When K2RbAs7 (P-1) is calculated with a fit to the RPA's screening (on r2SCAN's bands), the inverse range of the screening is 1.11 Å⁻¹.